DFT results

Compound  Case  Method  Remark  Result
vacuum-separated ZrO$_{2}$ (010) slab containing 4 cation planes and constructed from the antipolar orthorhombic structure (space group Pbca)  indexed on a 10.1 × 5.3 × 5.1 Å cell, bare  PBEsol on r²SCAN+rVV10 geometries  not checked against measurements  surface energy (mean of both faces) 1.54 J/m²; energy relative to the bulk monoclinic (P21/c) phase 656.6 meV per cation; energy of the crystal that it was cut from relative to the bulk monoclinic (P21/c) phase 41.0 meV per cation; magnitude of the difference between its faces' vacuum levels 0.00 eV
amorphous HfO2 with 6.7 OH per nm²  surface Hf atom (bonded to 6 O, and to F of the adsorbate; 3.3 Å below the adsorbate-free surface's top heavy atom; one of 2 alike) beside reacted F2 (split into 2 × F (on Hf)), coverage 0.84 per nm²  r²SCAN ΔSCF on r²SCAN+rVV10 geometries  its lab check passed, but had no case like this; one small patch, and a learned potential made the glass; its calibration, in a metal, may not carry over; other products may be lower; less sure for a transition metal in a compound  core-level Hf 4f7/2 binding energy (from the vacuum level of the adsorbate-free surface, calibrated to one measured line) 20.85 eV